DFT results

* W₃Ag in P2/m, No. 10: DFT-PBE mean distance from the Ag site to its 8 nearest neighbours 2.791 Å